{"compound": "ZrHfSi2O8", "space_group": "No. 119", "system": "at 6 GPa", "method": "MACE-MPA-0 (machine-learned potential)", "lowest zone-center optical phonon frequency (negative if imaginary) [cm⁻¹]": 130.0}